Simulation summary

1. Nb2N in P-31m, vacancy-mediated cadmium diffusion, at a Nb lattice site with a paired Nb vacancy, rich limits bounded by the pure elements or by spontaneously forming vacancies, no competing compounds included: RPBE on r2SCAN geometries (remark: the same calculation in r2SCAN missed its lab check; diffusion in real samples may be far faster) activation energy of diffusion with equilibrium vacancies, Nb-rich 5.56 eV, activation energy of diffusion with equilibrium vacancies, N-rich 4.34 eV
2. TiSi in Pnma, vacancy-mediated potassium diffusion, substituting for Si, with an Si vacancy partner, cell setting b < c < a, rich conditions bounded by the elemental phases or by spontaneous vacancy formation, other compounds neglected: optB86b-vdW on r2SCAN geometries (remark: the same calculation in r2SCAN missed its lab check; an upper bound; diffusion in real samples may be far faster) activation energy of diffusion with equilibrium vacancies, Ti-rich 1.97 eV, activation energy of diffusion with equilibrium vacancies, Si-rich 3.52 eV
3. OsAl in Pm-3m, W migration by the vacancy mechanism, starting from W on Os's site and a vacancy of Os, whose lowest pair has W moved to Al's site, rich limits set by the pure elements or spontaneous vacancies, ignoring other compounds: PBEsol on r2SCAN geometries (remark: the same calculation in r2SCAN missed its lab check; may not be converged with the cell's size; an upper bound; diffusion in real samples may be far faster) activation energy of diffusion with equilibrium vacancies, Os-rich 4.09 eV, activation energy of diffusion with equilibrium vacancies, Al-rich 3.39 eV
4. ScAl in Pm-3m, Fe migration by the vacancy mechanism, on Sc's site, paired with a vacancy of Sc, rich limits set by the pure elements or spontaneous vacancies, ignoring other compounds: PBEsol on r2SCAN geometries (remark: the same calculation in r2SCAN missed its lab check; may not be converged with the cell's size; diffusion in real samples may be far faster) activation energy of diffusion with equilibrium vacancies, Sc-rich 2.55 eV, activation energy of diffusion with equilibrium vacancies, Al-rich 1.61 eV
5. AuAl2 in Fm-3m, vacancy-mediated silver diffusion, at an Al lattice site with a paired Al vacancy, rich limits bounded by the pure elements or by spontaneously forming vacancies, no competing compounds included: PBEsol on r2SCAN geometries (remark: the same calculation in r2SCAN missed its lab check; diffusion in real samples may be far faster) activation energy of diffusion with equilibrium vacancies, Au-rich 2.10 eV, activation energy of diffusion with equilibrium vacancies, Al-rich 2.78 eV
6. RhAl in Pm-3m, vacancy-mediated magnesium diffusion, at an Al lattice site with a paired Al vacancy, rich limits bounded by the pure elements or by spontaneously forming vacancies, no competing compounds included: r2SCAN (remark: this method missed its lab check; diffusion in real samples may be far faster) activation energy of diffusion with equilibrium vacancies, Rh-rich 2.29 eV, activation energy of diffusion with equilibrium vacancies, Al-rich 4.07 eV
7. V2AlC in P63/mmc, vacancy-mediated sodium diffusion, substituting for Al, as a complex with a vacant Al site: RPBE on r2SCAN geometries (remark: the same calculation in r2SCAN missed its lab check; diffusion in real samples may be far faster) Q with thermal equilibrium vacancies (relative to bulk Al) 3.46 eV
8. Ta2AlC in P63/mmc, vacancy-mediated osmium diffusion, substituting for Al, as a complex with a vacant Al site: optB86b-vdW on r2SCAN geometries (remark: the same calculation in r2SCAN missed its lab check; diffusion in real samples may be far faster) Q with thermal equilibrium vacancies (relative to bulk Al) 3.95 eV
9. ZrSi2 in Cmcm, vacancy-mediated aluminum diffusion, replacing Si, paired with a vacancy on the Si sublattice, axis lengths c < a < b, element-rich limits from the pure elements or spontaneous vacancy formation, ignoring other compounds: r2SCAN (remark: this method missed its lab check; diffusion in real samples may be far faster) activation energy of diffusion with equilibrium vacancies, Zr-rich 1.43 eV, activation energy of diffusion with equilibrium vacancies, Si-rich 2.22 eV
10. RuSi in Pm-3m, vacancy-mediated sodium diffusion, at a Ru lattice site with a paired Ru vacancy, rich limits bounded by the pure elements or by spontaneously forming vacancies, no competing compounds included: RPBE on r2SCAN geometries (remark: the same calculation in r2SCAN missed its lab check; an upper bound; sensitive to the numerical settings; diffusion in real samples may be far faster) activation energy of diffusion with equilibrium vacancies, Ru-rich 4.24 eV, activation energy of diffusion with equilibrium vacancies, Si-rich 3.77 eV
11. RuAl in Pm-3m, W migration by the vacancy mechanism, starting from W on Ru's site and a vacancy of Ru, whose lowest pair has W moved to Al's site, rich limits set by the pure elements or spontaneous vacancies, ignoring other compounds: PBEsol on r2SCAN geometries (remark: the same calculation in r2SCAN missed its lab check; an upper bound; diffusion in real samples may be far faster) activation energy of diffusion with equilibrium vacancies, Ru-rich 3.79 eV, activation energy of diffusion with equilibrium vacancies, Al-rich 2.54 eV
12. TaSi2 in P6222, vacancy-mediated palladium diffusion, at a Ta lattice site with a paired Ta vacancy, rich limits bounded by the pure elements or by spontaneously forming vacancies, no competing compounds included: PBEsol on r2SCAN geometries (remark: the same calculation in r2SCAN missed its lab check; an upper bound; diffusion in real samples may be far faster) activation energy of diffusion with equilibrium vacancies, Ta-rich 8.56 eV, activation energy of diffusion with equilibrium vacancies, Si-rich 6.81 eV
13. Pd2Si in P-62m, Re migration by the vacancy mechanism, on Pd's site, paired with a vacancy of Pd, rich limits set by the pure elements or spontaneous vacancies, ignoring other compounds: r2SCAN (remark: this method missed its lab check; diffusion in real samples may be far faster) activation energy of diffusion with equilibrium vacancies, Pd-rich 2.78 eV, activation energy of diffusion with equilibrium vacancies, Si-rich 1.74 eV
14. Ni2Si in Pnma, vacancy-mediated aluminum diffusion, substitutional on the Ni site, paired with a Ni vacancy, b < a < c setting, chemical potentials limited by the elemental phases or spontaneous vacancy formation, competing compounds neglected: PBEsol on r2SCAN geometries (remark: the same calculation in r2SCAN missed its lab check; diffusion in real samples may be far faster) activation energy of diffusion with equilibrium vacancies, Ni-rich 2.43 eV, activation energy of diffusion with equilibrium vacancies, Si-rich 1.50 eV
15. WC in P-6m2, vacancy-mediated scandium diffusion, at a W lattice site with a paired W vacancy, rich limits bounded by the pure elements or by spontaneously forming vacancies, no competing compounds included: r2SCAN (remark: this method missed its lab check; may not be converged with the cell's size; diffusion in real samples may be far faster) activation energy of diffusion with equilibrium vacancies, W-rich 9.61 eV, activation energy of diffusion with equilibrium vacancies, C-rich 9.15 eV
16. Au in Fm-3m, vacancy-mediated titanium diffusion, substituting for Au, as a complex with a vacant Au site: r2SCAN (remark: this method missed its lab check on differences between solutes; sensitive to the numerical settings) activation energy of diffusion with equilibrium vacancies 1.41 eV, diffusion activation energy at constant vacancy concentration 0.98 eV